{"compound": "O24P6Sb2Ti3", "space_group": "R3", "method": "r2SCAN", "crystal density [g/cm^3]": 3.42}
{"compound": "LiBaHgF6", "space_group": "P312", "method": "r2SCAN", "μ_0M_s [T]": 0.079, "spin polarization ratio at the Fermi level [%]": -100}
{"compound": "LaNi9Zn2", "space_group": "P4/mbm", "method": "r2SCAN", "PDOS(E_F) of lanthanum 5d orbitals per eV per atom of La": 0.34, "PDOS(E_F) of lanthanum 4f orbitals per eV per atom of La": 0.060, "PDOS(E_F) of nickel 3d orbitals per eV per atom of Ni": 0.95, "PDOS(E_F) of zinc 3d orbitals per eV per atom of Zn": 0.009}
{"compound": "CoF6Na2Tl2", "space_group": "C2/m", "method": "r2SCAN+U", "number of electrons in occupied 6s states per Tl atom": 1.7, "mean energy of the filled thallium 6s states measured from the valence band edge [eV]": -3.66, "number of electrons in occupied 6p states per Tl atom": 0.6, "mean energy of the filled thallium 6p states measured from the valence band edge [eV]": -4.08, "number of electrons in occupied 3d states per Co atom": 7.1, "mean energy of the filled cobalt 3d states measured from the valence band edge [eV]": -2.24}
{"compound": "CaLaAgGe", "space_group": "F-43m", "method": "r2SCAN", "volume-specific absorption cross-section σ_abs/V of a small sphere in H₂O (400–700 nm) [μm²/μm³]": 15, "volume-specific absorption cross-section σ_abs/V of a small sphere in H₂O (700–1350 nm) [μm²/μm³]": 6.6}
{"compound": "FeMn2O6W", "space_group": "P1", "method": "r2SCAN+U shifted to the HSE06 gap", "refractive index n (λ → ∞)": 2.32, "high-frequency dielectric constant ε_∞": 5.38, "n at 589 nm": 2.55, "Δn(λ → ∞)": 0.089, "Δn at 589 nm": 0.212, "lowest photon energy with direct absorption coefficient α_dir ≥ 1 μm⁻¹ [eV]": 2.30}
{"compound": "Ca2O6RuSn", "space_group": "P2_1/c", "method": "r2SCAN", "number of electrons in occupied 5s states per Sn atom": 0.6, "mean energy of the filled tin 5s states measured from the valence band edge [eV]": -8.29, "number of electrons in occupied 5p states per Sn atom": 0.9, "mean energy of the filled tin 5p states measured from the valence band edge [eV]": -5.76, "number of electrons in occupied 4d states per Ru atom": 5.9, "mean energy of the filled ruthenium 4d states measured from the valence band edge [eV]": -3.77}
{"compound": "Cs2GeHgS4", "space_group": "C2", "method": "r2SCAN+rVV10", "electron effective mass m_n* (density of states) [m₀]": 0.56, "CB effective density of states at 300 K [cm^-3]": 1e+19, "energy of the next conduction band above the lowest one [eV]": 1.17, "hole eff. mass [m₀]": 4.0, "valence-band density-of-states effective mass [m₀]": 5.9, "effective density of states in the valence band at 300 K [cm^-3]": 3.6e+20}
{"compound": "C7H8N2OS2", "space_group": "P-1", "method": "r2SCAN+rVV10", "convex hull distance ΔE_hull [meV per atom]": 300, "E_coh [eV/atom]": 4.59, "crystal density [g/cm^3]": 1.57}
{"compound": "Cu2Sc2Si3", "space_group": "Cmcm", "method": "r2SCAN", "mean Bader basin volume V_Bader of Sc [Å^3]": 11.1, "mean Bader basin volume V_Bader of Cu [Å^3]": 13.8, "mean Bader basin volume V_Bader of Si [Å^3]": 19.1}
{"compound": "Al10Rh2Sr", "space_group": "Cmcm", "method": "r2SCAN", "imaginary part of the dielectric constant due to interband transitions at 3 eV": 19, "imaginary part of the dielectric constant due to interband transitions at 5 eV": 8.0}
{"compound": "F2FeO2Sb", "space_group": "C2/c", "method": "r2SCAN+U", "electric field gradient (EFG) V_zz at iron nuclei [×10²¹ V/m²]": -8.41, "quadrupole asymmetry parameter for iron": 0.15, "electric field gradient (EFG) V_zz at antimony nuclei [×10²¹ V/m²]": -36.6, "quadrupole asymmetry parameter for antimony": 0.31, "magnitude of e²qQ/h at the Sb site [MHz]": 480, "frequency of the uppermost Sb NQR line [MHz]": 141}